Simulation summary

* Li3YBi2Se2S4 [P-3m1]: r2SCAN+D4 computed Kane energy at the minimum direct band gap 0.75 eV, computed optical absorption edge minus bandgap 0.43 eV
* ordered SnBr1.75Cl0.25 [Pm]: r2SCAN+rVV10 computed Kane energy at the minimum direct band gap 0.49 eV
* CaBe2N2 [P-3m1]: r²SCAN computed Kane energy at the minimum direct band gap 1.39 eV
* CsGa2SbSe2 [P-4m2]: r2SCAN+rVV10 computed Kane energy at the minimum direct band gap 1.36 eV
* NbOCl2 [Pmn21]: r2SCAN+rVV10 computed Kane energy at the minimum direct band gap 0.01 eV
* CaMgSi [P4/nmm]: r²SCAN computed Kane energy at the minimum direct band gap 0.00 eV
* ZrOSe [P4/nmm]: r²SCAN computed Kane energy at the minimum direct band gap 0.00 eV, computed optical absorption edge minus bandgap 0.52 eV
* RbBa2SbS5 [I4/mcm]: r²SCAN computed Kane energy at the minimum direct band gap 0.00 eV
* Ba2TaN3 [C2/c]: r2SCAN+rVV10 computed Kane energy at the minimum direct band gap 0.37 eV
* InGa2Se3 [C2/m]: r2SCAN+rVV10 computed Kane energy at the minimum direct band gap 2.67 eV
* Hg3Ge3Si5O17 [C2]: r²SCAN computed Kane energy at the minimum direct band gap 0.19 eV
* RbKWO4 [C2/m], gap: HSE06, wavelength: 589, thickness: 500: r²SCAN computed Kane energy at the minimum direct band gap 0.00 eV
* Na3Hg6Sn4F23 [C2]: r²SCAN computed Kane energy at the minimum direct band gap 1.49 eV
* YHfO2N [R3m], gap: HSE06, wavelength: 589, thickness: 500: r2SCAN+rVV10 computed Kane energy at the minimum direct band gap 0.05 eV
* Ba2HgAs2 [Pmmn], gap: HSE06, wavelength: 1310, thickness: 500: r²SCAN computed Kane energy at the minimum direct band gap 0.00 eV
* Na2GeAs2 [Ibam]: r2SCAN+rVV10 computed Kane energy at the minimum direct band gap 0.00 eV, computed optical absorption edge minus bandgap 0.69 eV
* NaAuF4 [I4/mcm], gap: HSE06, wavelength: 589, thickness: 500: r²SCAN computed Kane energy at the minimum direct band gap 0.00 eV
* Na4Sn4(C2O4)3F6 [P-1]: r²SCAN computed Kane energy at the minimum direct band gap 0.00 eV
* WO2Cl2 [Imm2]: r2SCAN+D4 computed Kane energy at the minimum direct band gap 1.24 eV
* SrNbO2N [Ima2]: r²SCAN computed Kane energy at the minimum direct band gap 0.00 eV, computed optical absorption edge minus bandgap 0.45 eV
* AsSeBr [P21/m]: r²SCAN computed Kane energy at the minimum direct band gap 0.76 eV
* CsHgTeF [Cmc21], gap: own, wavelength: 589, thickness: 500: r²SCAN computed Kane energy at the minimum direct band gap 2.90 eV
* Ba3GeS5 [Pnma]: r2SCAN+rVV10 computed Kane energy at the minimum direct band gap 0.01 eV
* NbS2Br2 [C2/m]: r2SCAN+D4 computed Kane energy at the minimum direct band gap 0.00 eV
* CuMgBO3 [P21/m]: r2SCAN+rVV10 computed Kane energy at the minimum direct band gap 0.00 eV
* Ca2SnS4 [Pnma]: r2SCAN+rVV10 computed Kane energy at the minimum direct band gap 2.22 eV
* BaUO2F4 [I-4]: r²SCAN computed Kane energy at the minimum direct band gap 0.00 eV
* Rb2AuF [I4/mcm]: r2SCAN+rVV10 computed Kane energy at the minimum direct band gap 5.90 eV, computed optical absorption edge minus bandgap 0.00 eV
* K2PoI6 [Fm-3m]: r2SCAN+rVV10 computed Kane energy at the minimum direct band gap 3.68 eV, computed optical absorption edge minus bandgap 0.38 eV
* K3Cu3As2 [R-3m]: r²SCAN computed Kane energy at the minimum direct band gap 2.40 eV
* anticotunnite Cs2Se: r2SCAN+rVV10 computed Kane energy at the minimum direct band gap 0.00 eV
* Ge2P2Se6 [Pc], gap: HSE06, wavelength: 589, thickness: 500: r2SCAN+rVV10 computed Kane energy at the minimum direct band gap 0.12 eV